## rhombohedral TiLa$_2$CaO$_6$ (R$\bar{3}$)
evGW0@r2SCAN results
calculated E$_{gap}$: 5.8 eV

## triclinic Ni$_2$LiNaO$_4$ (P$\bar{1}$)
PET-OMat-S (machine-learned potential) results
G$_H$: 71.65 GPa
VRH-averaged elastic modulus E: 176.3 GPa
maximum zone-centre vibrational frequency of the computational cell: 580.5 cm⁻¹
enthalpy of mixing ΔH$_{mix}$ from the P21/c end members NaNiO$_2$ and LiNiO$_2$: 18.37 meV per atom
ν$_H$: 0.231
longitudinal sound velocity v$_l$ (polycrystalline): 6.660 km s⁻¹

## monoclinic Al$_2$Mo$_3$Ti$_2$Ta (C2)
r2SCAN meta-GGA results
volume: 16 A^3/atom

## orthorhombic Al$_2$In$_2$NSb$_3$ (Amm2)
r2SCAN meta-GGA results
remark: without LO-TO splitting
highest Γ-point phonon frequency: 925 cm⁻¹

## WIr2Cu (I4/mmm)
r2SCAN+rVV10 results
calculated E$_{gap}$: 0.0 eV

## tetragonal Pt$_4$Hf (I4/m)
HSEsol results
near-Fermi-level density of states (DOS, window half-width ≈ 0.2 eV): 0.691 states/eV per atom

## trigonal Ru$_5$WN$_3$ (P3m1)
r2SCAN meta-GGA results
calculated density: 12.02 g/cm^3
mean NN distance: 2.123 Å
lattice parameter a: 2.805 Å
lattice parameter c: 14.82 Å
average nearest-neighbor distance at the 3-coordinate Ru site: 2.142 Å

## tetragonal GaPd$_5$Y (P4/mmm), lattice parameters set to YPd$_5$Si values
r2SCAN meta-GGA results
near-Fermi-level density of states (DOS, window half-width ≈ 0.2 eV): 0.321 states/eV per atom